Computed values

We ran HSE on Ba2HoSbO6 in Fm-3m (ε_biax = -3% in the (001) plane) (remark: not the ground state) and found that its net moment is 0.40 μB/atom. We ran MACE-MPA-0 (machine-learned potential) on ZrTaNb2N4 in Pmm2 and found that its energy of formation is -1.25 eV/atom.